DFT results

Within rev-vdW-DF2, Ga at one Ti site 4.2 Å deep in the TiN(100) slab is found to have a height of Ga above the clean surface's top atoms of -4.29 Å, a displacement of Ga from the lattice site of 0.05 Å, a distance from Ga to the nearest N of 2.08 Å, a Bader charge of Ga of 1.61 e and a largest displacement of a host atom of 0.05 Å. Ga on Si's site next to interstitial Mn in diamond cubic Si [Fd-3m] (net spin 5 μB at charge +1 and 4 μB at charge 0) was studied in HSE06 (remark: such values missed their lab check), where its emission width at 0 K (hole capture at charge 0) equals 0.11 eV. Fluorine at the oxygen position next to fluorine at the oxygen position in monoclinic ZrO$_2$ [P2$_1$/c] (charge +1, spin 1/2, on the O site with 3 Zr at a mean 2.09 Å and the O site with 3 Zr at a mean 2.09 Å, about C1 symmetry, nucleus: Zr with 7 O at 2.07 to 2.30 Å, 3.33 Å from the atom with the most spin) was studied in PBEsol on HSE06 geometries (remark: hardly checked against measurements for such a metal; much of the isotropic part may be the PAW potential's error; the isotropic part is numerically unsure by about 3 MHz; the orbital term is left out, and may be large; the isotropic part lacks core polarization), where its isotropic ⁹¹Zr hyperfine coupling a equals 8.41 MHz. Within PBEsol on r2SCAN geometries, Pt migration by the vacancy mechanism in IrAl [Pm-3m] (on Al's site, paired with a vacancy of Al) (remark: not checked against measurements; an upper bound; activation energies built on it missed their lab check) is found to have a migration barrier (in all three dimensions) of 2.59 eV and a top of the highest hop in which the guest moves (above the lowest guest-vacancy pair) of 1.26 eV.